Calculated properties

Crystal	Symmetry	Method	Result
Zr3N2	R-3c	r²SCAN	computed energy band gap 0.00 eV
Ta2MoAu	Fm-3m	HSE06	enthalpy of formation 0.04 eV atom⁻¹